DFT results

rev-vdW-DF2//r2SCAN+rVV10 gives tetrakis(dimethylamido)hafnium adsorbed on a full inhibitor layer of 1,2-ethanedithiol (bound by ethanedithiol + OH* → C2H5S2* + H2O; 3.3 per nm²) on amorphous HfO2 surface bearing 6.7 OH groups per nm² (1.19 nm² surface unit cell) (remark: not checked against measurements; one patch of a glass that a learned potential made) a molecular E_ads, negative for exothermic adsorption of -0.69 eV.